First-principles data

NiAs-type AlAs, uniaxial strain ε = -2% along [0001] | HSE06 | DOS within ~0.2 eV of E_F: 0.112 states/eV per atom | total energy per atom referenced to zero strain: 2.910 meV atom⁻¹ | uniaxial stress (+ tensile, − compressive): -2.975 GPa